Simulation summary

FeCo4 (space group R-3m) | r2SCAN | magnetization M 2.1 μB per atom; vs measured: Fe0.2Co0.8 (alloy): saturation moment per atom = 1.95 μB
Hf₂Mo₃Si₄ (space group Pnma) | r2SCAN | magnetization M 0.0 μB per atom
La₃Pd₄Ge₄ (space group Immm) | r2SCAN | magnetization M 0.0 μB per atom
antiferrodistortive SrTiO₃ | r2SCAN | magnetization M 0.0 μB per atom
Ba₂Zr₃WF₂₀ (space group P1) | r2SCAN (remark: the magnetic order is undecided) | magnetization M 0.1 μB per atom
SrPtGa (space group P2₁3) | r2SCAN | magnetization M 0.0 μB per atom
LiCu₂PSe₄ (space group Pmn2₁) | r2SCAN+rVV10 | magnetization M 0.0 μB per atom
BiF₄ (space group I4₁/amd) | r2SCAN | magnetization M 0.0 μB per atom